Computed values

- uncovered (0001) face of ruthenium, surface Ru atom (bonded to 9 Ru, and to 2 C of the adsorbate; 0.1 Å above the adsorbate-free surface's top heavy atom; one of 2 alike) beside intact adsorbed RuCp2, surface coverage 0.99 nm⁻²: r2SCAN+rVV10 (remark: partly dissociated, with a bond stretched by over 18%) shortest Ru–Ru bond length 2.62 Å, upper end of the Ru–Ru bond-length range 2.74 Å, shortest Ru–C bond length to the adsorbate 2.20 Å, largest Ru(surface)–C(adsorbate) bond distance 2.24 Å